GGA-PBEsol gives a neutral carbon vacancy defect (site 2 of 2) in C₃Nb₄ (space group R3̄m, no. 166) (niobium-rich, 28 atoms/cell) an E_f of -0.4 eV.
DFT-LDA predicts that the (112̄0) ordered CdSe₀.₅Te₀.₅ surface (space group P3m1, no. 156) (4.5-Å-thick slab) has an ionisation energy of 5.8 eV.
GGA-PBEsol gives hexagonal H₃LaO₃ (space group P6₃/m, no. 176) a density of 4.586 g/cm^3, a nearest-neighbor distance averaged over all atoms of 1.199 Å, a lattice parameter a of 6.476 Å, a lattice constant c of 3.786 Å and an average distance d_avg from La to the 15 nearest atoms of 2.684 Å. Experimentally, H3LaO3 (P63/m) has a density of 4453 kg/m³, or 4.453 g/cm³ (hexagonal) and a = 6.52, c = 3.86 Å (hexagonal).
GGA-PBE predicts that a nanosheet of ordered GaTe₀.₅Se₀.₅ (remark: doubtful) has an ionisation energy of 5.6 eV.